First-principles data

1. N substituting for O, with H added, near the a-Al2O3/a-InGaZnO4 interface, a-InGaZnO4 side of interface 2, d = 0.6 Å: TASK (remark: one site in one model; a metastable level in HSE06; the passivant doesn't stay bonded at the defect; includes a wider rearrangement of the stack; an unsure charge correction; the same calculation in HSE06 missed its lab check) transition level above valence band of amorphous InGaZnO4 (+6/+5) 1.16 eV
2. C substituting for O, with F added, near the a-SiO2/a-InGaZnO4 interface, a-InGaZnO4 side of interface 1, d = 5.4 Å: TASK (remark: one site in one model; one charge is only metastable; the glass itself may hold the carrier; includes a wider rearrangement of the stack; an unsure charge correction; the same calculation in HSE06 missed its lab check) transition level above valence band of amorphous InGaZnO4 (+4/+3) -0.15 eV
3. Sn on Ga's site with added H near the interface of amorphous HfO2 on amorphous InGaZnO4, 1.2 Å into the amorphous InGaZnO4 from interface 1: HISS (remark: one site in one model; a metastable level in HSE06; the glass itself may hold the carrier; includes a wider rearrangement of the stack; the same calculation in HSE06 missed its lab check) transition level above valence band of amorphous InGaZnO4 (+1/0) 2.56 eV